{"formula": "Sc2Nb2C3", "sg": "C2/m", "xc": "r²SCAN", "unscreened intraband plasma energy [eV]": 3.44, "lowest principal unscreened plasma frequency [eV]": 2.51, "lowest plasmon energy [eV]": 18.28, "opaque-surface solar absorptance α_sol [%]": 52, "visible light transmittance of a 10 nm film [%]": 34, "hyperbolic window width [eV]": 0.00}
{"formula": "La3Ni2Sn2", "sg": "Immm", "xc": "r²SCAN", "unscreened intraband plasma energy [eV]": 2.03, "lowest principal unscreened plasma frequency [eV]": 1.42, "lowest plasmon energy [eV]": 12.30, "opaque-surface solar absorptance α_sol [%]": 49, "visible light transmittance of a 10 nm film [%]": 31, "hyperbolic window width [eV]": 0.00}
{"formula": "Mg₁₅Bi", "sg": "P6̄m2", "xc": "r²SCAN", "unscreened intraband plasma energy [eV]": 4.73, "lowest plasmon energy [eV]": 11.25, "plasmonic figure of merit −ε′/ε″ at 633 nm": 2.0, "opaque-surface solar absorptance α_sol [%]": 14, "visible light transmittance of a 10 nm film [%]": 20, "hyperbolic window width [eV]": 0.00}
{"formula": "RhPd₆Cu", "sg": "P4/mmm", "xc": "r²SCAN", "unscreened intraband plasma energy [eV]": 5.09, "lowest principal unscreened plasma frequency [eV]": 4.29, "lowest plasmon energy [eV]": 7.81, "plasmonic figure of merit −ε′/ε″ at 633 nm": 0.81, "opaque-surface solar absorptance α_sol [%]": 25, "visible light transmittance of a 10 nm film [%]": 20}
{"formula": "Rh₄Cu₅", "sg": "I4/mmm", "xc": "r²SCAN", "unscreened intraband plasma energy [eV]": 4.37, "lowest plasmon energy [eV]": 22.57, "plasmonic figure of merit −ε′/ε″ at 633 nm": 0.61, "opaque-surface solar absorptance α_sol [%]": 27, "visible light transmittance of a 10 nm film [%]": 18, "hyperbolic window width [eV]": 0.00}
{"formula": "Pd2Ag3Au", "sg": "P-3m1", "xc": "r²SCAN", "unscreened intraband plasma energy [eV]": 5.92, "lowest principal unscreened plasma frequency [eV]": 5.83, "plasmonic figure of merit −ε′/ε″ at 633 nm": 0.72, "opaque-surface solar absorptance α_sol [%]": 30, "visible light transmittance of a 10 nm film [%]": 31, "hyperbolic window width [eV]": 0.00}
{"formula": "Tb₂RuGe₂", "sg": "C2/m", "xc": "r²SCAN", "unscreened intraband plasma energy [eV]": 2.02, "lowest principal unscreened plasma frequency [eV]": 1.72, "lowest plasmon energy [eV]": 16.38, "opaque-surface solar absorptance α_sol [%]": 52, "visible light transmittance of a 10 nm film [%]": 31, "hyperbolic window width [eV]": 0.00}
{"formula": "NbRh₆Ga₅", "sg": "Immm", "xc": "r²SCAN", "unscreened intraband plasma energy [eV]": 3.59, "lowest principal unscreened plasma frequency [eV]": 1.75, "lowest plasmon energy [eV]": 18.75, "opaque-surface solar absorptance α_sol [%]": 46, "visible light transmittance of a 10 nm film [%]": 19, "hyperbolic window width [eV]": 0.01}